First-principles data

* BaCaCo₂O₅ in P4/mmm: PBEsol+DMFT calculated band-gap energy 1.4 eV
* Pb₅SSe₂Te₂ in I4mm, (100) surface, 9.3 Å film: HISS calculated lowest direct bandgap 1.265 eV
* Sn₂Pt₂SSe₇ in P1, neutral Se antisite on the Pt site (Se_Pt) (next to 6 Se), 36-atom cell: evGW0@r2SCAN calculated widest DOS gap near the Fermi level EF 1.194 eV, calculated occupied-unoccupied gap 1.194 eV
* Nb₂RuCo₃ in P6₃/mmc, substitutional Ir impurity at the Ru site (Ir_Ru), 1 in 6: GGA-PBEsol electronic density of states near the Fermi level (within about 0.4 eV) 1.287 states/eV per atom, spin polarisation near the Fermi level -3.50 %, total spin moment per cell 5.772 μ_B, highest spin magnetic moment among all atomic sites 0.284 μ_B
* BaAuAl6 in P4/mmm, neutral Al vacancy (9-fold site), 32-atom cell: HSE12s+SOC electronic density of states near the Fermi level (within about 0.4 eV) 0.252 states/eV per atom
* Ta2Mo2S3Se5 in P3m1, neutral Ta-on-Mo antisite (site 2 of 2), 36-atom cell: HISS electronic density of states near the Fermi level (within about 0.4 eV) 0.367 states/eV per atom
* InGaAl₂O₆ in C2/c, (100) surface, 8.0 Å film: rMS-RPBEl valence band maximum below the vacuum level 7.2 eV
* CaNi₂SiAs in I4mm, substitutional Ga impurity at the As site (Ga_As), 1 in 5: optB86b-vdW electronic density of states near the Fermi level (within about 0.4 eV) 0.604 states/eV per atom
* TiCoGeSi in Pmn2₁, (100) surface, 7.6 Å film: v2-sregTM calculated band-gap energy 0.0 eV
* Sn₂SeTe in Pmc2₁: revPBE0 calculated band-gap energy 1.6 eV
* ZrAsS in Immm: r²SCAN mean atomic volume 19 Å³/atom
* Mg₂IrSi₂ in P4/mbm: MACE-MPA-0 (machine-learned potential) (remark: without LO-TO splitting) highest optical phonon frequency at Γ 395 1/cm
* Ba₅SrTiO₈ in Immm: r²SCAN (remark: doubtful) mh* (harmonic average over directions) 1.087 mₑ
* foordite (SnNb₂O₆), (001) surface, 11.1 Å film: HSE06 valence band maximum below the vacuum level 7.2 eV
* RbSnCl₃ in R3̄, neutral Sn antisite on the Cl site (Sn_Cl), 30-atom cell, from the pure elements: GGA-PBEsol formation energy E_f 4.4 eV
* TiAl₆ in C2/m, neutral vacancy on the Al sublattice (V_Al) (next to 10 Al and 2 Ti), 56-atom cell: r²SCAN average nearest-neighbor outward relaxation at the defect site -0.015 Å, maximum change in position of a host atom 0.051 Å